Computed values

Rb2KInF6 (space group Fm-3m) (+1.2% biaxial strain in the (001) plane) was studied in DFT (PBE), where its electron effective mass m* equals 0.56 m_e. ordered Sr₀.₅Ca₀.₅SnO₃ (space group I-42m) was studied in DFT (PBEsol), where its electron effective mass m* equals 0.30 m_e. ScGaGeSiO7 (space group P1) (-3% biaxial strain in the (001) plane) was studied in optB88-vdW, where its electron effective mass m* equals 0.48 m_e. Within r2SCAN meta-GGA, HfSnSi₂O₈ (space group Imm2) (ε_biax = +0.8% in the (001) plane) is found to have an electron effective mass m* of 0.35 m_e. WMo3S8 (space group P-6m2) was studied in DFT (PBE), where its electron effective mass m* equals 0.64 m_e. Cs₂Se (space group P6₃/mmc) (at p = 2 GPa) was studied in rVV10, where its electron effective mass m* equals 0.31 m_e. ScLaBaO₄ (space group I4mm) was studied in DFT (PBEsol), where its electron effective mass m* equals 0.60 m_e. InGa2P3 (space group C2221) was studied in DFT (PBEsol), where its electron effective mass m* equals 0.10 m_e.